r²SCAN run on Ruddlesden-Popper Al₂La₂SrO₇, along: 0 0 1 finished: ideal tensile strength = 16.2 GPa, strain at ultimate tensile strength (UTS) = 13 %
r²SCAN run on (101̄0) Zr₂N₂Se surface in P6₃/mmc, #194 finished: specific surface energy = 1.08 J/m2
r²SCAN run on (201) Sn₃In₂S₇ surface in P2₁/m, #11 (remark: may be polar) finished: specific surface energy = 0.30 J/m2
r²SCAN+rVV10 run on In₂SrI₈ in C2/m, #12 finished: heat of formation = -0.94 eV per atom
r²SCAN run on MgSc₃C₄ in Immm, #71 finished: volume = 14.2 Å³ per atom
r²SCAN run on MgO₂ in Pa3̄, #205 finished: heat of formation = -1.87 eV per atom; vs measured: formation enthalpy -622 kJ/mol (298 K)
r²SCAN run on ScAl2CON in R-3m finished: magnetic moment per atom = 0.00 μ_B/atom
r²SCAN+rVV10 run on SnCdCu₂Te₂S₂ in C2, #5 finished: magnetic moment per atom = 0.00 μ_B/atom